With r2SCAN, we obtain for Sb substituting for Si at the coincidence interface of tetragonal MoSi2(110) with N-terminated wurtzite AlN(000-1) (one solute atom per 0.71 nm², matched at 4:9 surface cells, rotated by 0.1°, AlN strained by -2.8% and -3.1%) (remark: not checked against measurements; an idealized interface, with no sites tried inside the AlN; may depend strongly on the coverage; the conductor would break within itself first; the fracture surfaces are metastable; includes a transfer of charge that parted faces wouldn't have) a surface segregation energy from a substitutional site in bulk MoSi2 to the AlN fracture surface (negative if favorable) of -5.25 eV. With HSE06, we obtain for Si at a substitutional site paired with Si at a substitutional site in Ge (at the measured lattice, charge 0, D3d symmetry, local vibrational mode: the highest of 3, shared by the defect's Si and Si) a harmonic wavenumber for a supercell of 64 lattice sites with single-k-point sampling of 461 1/cm. With harmonic transition-state theory on RPBE//rev-vdW-DF2, we obtain for SiH3CH3(ads) → CH3(ads) + SiH3(ads) on NiSi2(111) (Si termination, Cl precoverage 9.5 nm⁻²) (periodic surface cell of 1.15 square nanometres) (remark: the surface itself rearranges; the barrier may be too high, as the path starts above the reactants' lowest state; the layer rearranges into a higher form than its reference, and a lower one may exist; the reactant is unbound in this method, so this means little) a log10 of the forward rate constant in s⁻¹ at 200 °C of -35.0, a log10 of the forward rate constant in s⁻¹ at 300 °C of -27.0 and a log10 of the forward rate constant in s⁻¹ at 400 °C of -21.4. Calculations on dissociation of adsorbed Ti(CH3)Cl3 into Ti(CH2)Cl3* and H* on Al-terminated Al3Ti(110) bearing 3.6 CH3CH(CH2)CH3 per nm² (periodic surface cell of 1.4 square nanometres) with RPBE//rev-vdW-DF2 (remark: a lower path may have been missed) yield an apparent activation barrier, referenced to the gas-phase reactant of 2.71 eV. With HSE06 ΔSCF, we obtain for a Si atom (bonded to 1 N at 1.78 Å and 3 C at 1.91 to 1.94 Å; bonded to the added N; 1.3 Å into the 4H-SiC from the interface at the C face (000-1) of 4H-SiC) at a C dangling bond (backed by three Si) with N in place of the C (charge 0; 0.9 Å into the 4H-SiC from the interface at the C face (000-1) of 4H-SiC) in a stack of SiO2 on polar 4H-SiC surfaces (remark: atoms' shifts narrowly missed their lab check; one small model of the interface; the frozen core made Si's shifts 12% too large in test molecules) a Si 2p chemical shift relative to the same atom in the absence of the defect of 0.46 eV. With harmonic transition-state theory on optB88-vdW//rev-vdW-DF2, we obtain for the dissociation of Al(N(CH3)2)F2* into AlF2* and N(CH3)2* on Al-terminated Ni2Al3(10-11) (remark: the same calculation in rev-vdW-DF2 missed its lab check on barriers; the barrier may be far too high, as the path may not begin at the reactant's lowest pose) a log10 of the forward rate constant in s⁻¹ at 200 °C of 1.6, a log10 of the forward rate constant in s⁻¹ at 300 °C of 3.6, a log10 of the forward rate constant in s⁻¹ at 400 °C of 5.0, a log10(k_rev/s⁻¹) at 300 °C, per site at unit coverages of 6.9 and a log10 of the reaction probability per incident gas molecule at 300 °C of 0.0. With ωB97X-D3(BJ), we obtain for the gas-phase complex formed between ZrF4 and (CH3)2NNH2 before protolysis releases HF and leaves Zr(CH3N(CH3)NH)F3 (calculated as a singlet) a r(H–F) for the bond made in the reaction of 2.63 Å and a Mayer bond order for the hydrogen–fluorine bond established in the course of the reaction of 0.00. Calculations on the H3PO4 etching step on SiF2-O in the SiF2O(SiH2O)3 ring model of SiO2, cleaving its Si-O bond in water (3 additional explicit water molecules, 1 M etchant, associative mechanism) with ωB97M-V/C-PCM//B3LYP-D4 (remark: this method missed its lab check) yield an effective activation Gibbs energy at 25 °C (maximum rise above the lowest preceding minimum, reactants included) of 63.2 kJ mol⁻¹ and a log10 of the reaction rate per bond in 1/s from the Eyring equation at 25 °C with 1 M etchant of 1.7.